First-principles data

Crystal & Space group & Case & Functional & Result \\
\hline
thorium germanide ThGe & Cmcm & - & r2SCAN & formation energy per atom -0.84 eV per atom \\
CaSc7V7O28(SO4) & Cm & - & HSE06 & V/N 11.8 A^3/atom \\
Hf2GaB2Bi & Imm2 & - & PBEsol & D_calc 11.47 g/cm3; energy relative to competing phases 108 meV/atom; DOS(E_F) 0.26 per eV per atom \\
Li-Ir-Al compound LiIr4Al3 & I4/mmm & (1 1 2) surface & r²SCAN+rVV10 & work function Φ 4.42 eV \\
silver gold scandium oxide AgAu3Sc4O8 & Pmma & - & the study of doping limits (r²SCAN, against HSE06's band edges) & n-type Fermi-level limit below E_C 1.89 eV; VBM-referenced Fermi energy at the hole-doping limit -1.34 eV \\
LiPbGaF6 & P-31c & - & r2SCAN & formation energy per atom -2.88 eV per atom \\
Rh3In5SiTe & Fmm2 & - & PBEsol & V/N 19.5 A^3/atom \\
hafnium tantalum nitride Hf5Ta3N12 & R-3 & - & r2SCAN & shear modulus μ 113 GPa; elastic modulus 296 GPa \\